| formula | space group | system | theory | surface energy per unit area [J/m²] |
|---|---|---|---|---|
| B2 HoCd (111) | - | terminated by a half-occupied layer of Cd, with Ho beneath | r²SCAN | 1.23 |
| zinc-blende cadmium(II) sulfide (110) | #216 | CdS-terminated, with CdS beneath | r²SCAN | 0.46 |
| Zr2CuSi4 | Cmcm | (110) surface, ending in Zr over Si, Si and Cu | r²SCAN | 1.98 |
| wolframite-type MgWO4 | P2/c | (011) surface, ending in O over Mg | r²SCAN | 1.01 |
| cubic tripotassium antimonide (100) | - | terminated by a half-occupied layer of K, with KSb beneath | r2SCAN+rVV10 | 0.42 |
| Pd₁₃Ge₂ (112̄) | #2 | Pd₁₃Ge₂-terminated, with Pd₁₃Ge₂ beneath | r²SCAN | 1.37 |
| LiSrP3O9 | P-1 | (001) surface, ending in O over P, O, O and 2 O | r²SCAN | 0.53 |
| CaScIrO₆ (101̄0) | #163 | terminated by Sc (out of ScIrO₂), with 2 O, IrO₂ (out of ScIrO₂) and 2 O beneath | r²SCAN | 0.99 |
| Sc₂TiRh₅B₂ (311) | #127 | terminated by a half-occupied layer of Rh, with ScRhB beneath | r²SCAN | 2.21 |
| LaRhIn₂ (001) | #63 | In-terminated, with LaRh beneath | r²SCAN | 1.17 |
| Cd₃Tl₂Sb₃ (100) | #12 | TlSb-terminated, with Tl beneath | r2SCAN+rVV10 | 0.42 |
| BaPtTeO₆ (112̄2) | #149 | O-terminated, with 2 O beneath | r²SCAN | 1.11 |
| BaPt₂Sb₂ (110) | #12 | Pt-terminated, with BaPtSb beneath | r²SCAN | 0.64 |
| AgNb₂PS₁₀ (100) | #15 | S-terminated, with Ag beneath | r2SCAN+rVV10 | 0.24 |
| In₂SiS₃ (100) | #2 | In-terminated, with S beneath | r2SCAN+rVV10 | 0.25 |
| BaPdSb2 | Cmcm | (131) surface, ending in Pd over Sb | r2SCAN+rVV10 | 0.69 |
| orthorhombic cupric sulfide (100) | #63 | CuS-terminated, with CuS beneath | r²SCAN | 0.47 |
| Ba2CaSnS4 | P2/m | (111) surface, ending in Ba2CaSnS4 over Ba2CaSnS4 | r2SCAN+rVV10 | 0.40 |
| Ti6C5 | C2/m | (131) surface, ending in Ti6C5 over Ti6C5 | r²SCAN | 1.99 |
| LaPd2Ge2 | I4/mmm | (001) surface, ending in half a plane of La over Ge | r²SCAN | 1.30 |
| BaCuAgSb₂ (001) | #129 | terminated by a half-occupied layer of Ag, with Sb beneath | r2SCAN+rVV10 | 1.03 |
| elemental phosphorus (0001) | #164 | P-terminated, with P beneath | r2SCAN+rVV10 | 0.14 |
| La₂CrO₆ (310) | #15 | O-terminated, with 4 O beneath | r²SCAN | 0.60 |
| Mg2TeSe | Cm | (010) surface, ending in Mg2TeSe over Mg2TeSe | r2SCAN+rVV10 | 0.52 |